First-principles data

| Compound | Symmetry | Method | Result |
|---|---|---|---|
| C₁₃H₁₂N₄O | P-1 | r2SCAN+rVV10 | NN C–H separation 1.08 Å; NN C–O separation 1.23 Å; NN C–N separation 1.29 Å; nearest-neighbour N–N distance 1.36 Å; nearest-neighbour C–C distance 1.39 Å |
| SrTi₂F₁₀ | C2/c | r²SCAN | size of the Ti NMR quadrupolar coupling C_Q 15.6 MHz; highest Ti NQR frequency 3.01 MHz |
| Bi₂ZnCrO₆ | P1 | r2SCAN+U | site-resolved magnetic moment (Cr) 1.65 μB |
| FeCo2Ni | Cmme | r²SCAN | nearest-neighbour Co–Co distance 2.47 Å; NN Fe–Ni separation 2.47 Å |